Within HSE06 hybrid DFT, C substituting for N neighboring a vacancy on the N sublattice in hexagonal BN (at the measured lattice, charge +1, spin 1/2, about Cs symmetry, nucleus: B with 2 N at 1.40 to 1.41 Å, 2.85 Å from the atom with the most spin) is found to have an e²qQ/h for ¹¹B of -4.03 MHz, an asymmetry of the EFG tensor of 0.38, an atomic spin population (Voronoi partitioning) of -0.002 electrons, a s-orbital spin population in the atom's PAW sphere of -0.001 electrons and a net p-electron spin within the atom's projector augmented-wave sphere of -0.001 electrons.